{"compound": "zincblende GaAs", "space_group": "F-43m", "system": "Pd_Ga defect, charge -1", "method": "r²SCAN", "remark": "rough, as its electronic state depends on the k-points", "shortest Pd–As distance around Pd (×3) [Å]": 2.42, "distance between Pd and its 4th closest As neighbour [Å]": 2.45}